With r²SCAN, we obtain for a neutral vacant O site in tetragonal Sc2IrO6 [P42/mnm, #136] a change of the net moment by a vacancy of 0.75 μB. Calculations on a neutral Si vacancy in Mn7Si3O14 [P21] with r²SCAN yield a change of the net moment by a vacancy of 2 μB. Calculations on a neutral vacant Al site in B2 RhAl [Pm-3m, #221] with r²SCAN yield a change of the net moment by a vacancy of 0.00 μB. Calculations on a neutral vacant Cd site in rhombohedral ordered Cd0.8Zn0.2Te [R3m, #160] with r²SCAN yield a change of the net moment by a vacancy of 0.00 μB. Calculations on a neutral vacant Se site in hexagonal ordered InTe0.5Se0.5 [P-6m2, #187] with r2SCAN+rVV10 yield a change of the net moment by a vacancy of 0.00 μB. With r²SCAN, we obtain for a neutral vacant Cd site in pyrochlore Cd2Nb2O7 a change of the net moment by a vacancy of 2 μB. Calculations on a neutral N vacancy in Ta3Zn3N [Fd-3m] with r²SCAN yield a change of the net moment by a vacancy of 0.00 μB. With r2SCAN+U, we obtain for a neutral vacant vanadium site in orthorhombic SrV2O5 [Pmmn, #59] a change of the net moment by a vacancy of 1 μB. With r2SCAN+rVV10, we obtain for a neutral vacant Cd site in monoclinic HgCd2S3 [Cc, #9] a change of the net moment by a vacancy of 0.00 μB. Calculations on a neutral Zn vacancy in LaPd2Zn9 [I41/amd] with r²SCAN yield a change of the net moment by a vacancy of 0.00 μB. Calculations on a neutral vacant N site in orthorhombic Zr3SbN [Cmcm, #63] with r²SCAN yield a change of the net moment by a vacancy of 0.00 μB. With r²SCAN, we obtain for a neutral vacant Pt site in orthorhombic Ba3PtZn2 [Pnma, #62] a change of the net moment by a vacancy of 0.32 μB. With r2SCAN+rVV10, we obtain for a neutral vacant Tl site in monoclinic Tl3HoSe3 [P21/m, #11] (remark: 4f moments left out) a change of the net moment by a vacancy of 0.00 μB. With r²SCAN, we obtain for a neutral vacant In site in hexagonal Gd3Pd2In3 [P-62m, #189] a change of the net moment by a vacancy of 0.34 μB. With r2SCAN+rVV10, we obtain for a neutral vacant Al site in AlSb a change of the net moment by a vacancy of 1.07 μB. With HSE06, we obtain for a neutral Se vacancy in ZnInAsSe [R3m] a change of the net moment by a vacancy of 0.00 μB. With r²SCAN, we obtain for a neutral vacant Ru site in tetragonal Zr3Ru4Ga [P4/mmm, #123] a change of the net moment by a vacancy of 0.00 μB. Calculations on a neutral Ni vacancy in Cs2NiAs2 [Cmcm] with r²SCAN yield a change of the net moment by a vacancy of 0.00 μB. With r²SCAN, we obtain for a neutral vacant Ga site in tetragonal Ga2BiP [I-42d, #122] a change of the net moment by a vacancy of 0.00 μB. With r²SCAN, we obtain for a neutral vacant Li site in hexagonal Li8CrO6 [P63cm, #185] a change of the net moment by a vacancy of 0.06 μB. Calculations on a neutral vacant Cu site in orthorhombic CuSbS [Pnma, #62] with r²SCAN yield a change of the net moment by a vacancy of 0.00 μB. Calculations on a neutral vacant S site in monoclinic ordered CuInTe0.5S1.5 [C2, #5] with r²SCAN yield a change of the net moment by a vacancy of 0.00 μB. With r²SCAN, we obtain for a neutral vacant O site in orthorhombic ScMoO4 [Pbcn, #60] a change of the net moment by a vacancy of 0.00 μB. Calculations on a neutral vacant Al site in trigonal Al2WO6 [P-31m, #162] with r2SCAN+U (remark: unsure) yield a change of the net moment by a vacancy of 0.00 μB. With r2SCAN+rVV10, we obtain for a neutral vacant Pd site in orthorhombic K2Pd3S4 [Fddd, #70] a change of the net moment by a vacancy of 0.00 μB. Calculations on a neutral Pt vacancy in ErPt2Si2 [P4/nmm] with r²SCAN (remark: 4f moments left out) yield a change of the net moment by a vacancy of 0.00 μB. With r²SCAN, we obtain for a neutral vacant Te site in chalcopyrite CuGaTe2 a change of the net moment by a vacancy of 0.00 μB. Calculations on a neutral vacant O site in tetragonal NiFe2O4 [P4122, #91] with r2SCAN+U yield a change of the net moment by a vacancy of 0.00 μB. Calculations on a neutral vacant Lu site in monoclinic Lu6Ge4O17 [P2/c, #13] with r²SCAN yield a change of the net moment by a vacancy of 1 μB. Calculations on a neutral vacant O site in Ni2SiO4 olivine with r²SCAN yield a change of the net moment by a vacancy of 0.00 μB. Calculations on a neutral vacant O site in scheelite-type HfGeO4 with r²SCAN yield a change of the net moment by a vacancy of 0.00 μB. Calculations on a neutral vacant Cd site in orthorhombic Ba2CdSe3 [Pnma, #62] with r2SCAN+rVV10 yield a change of the net moment by a vacancy of 0.00 μB.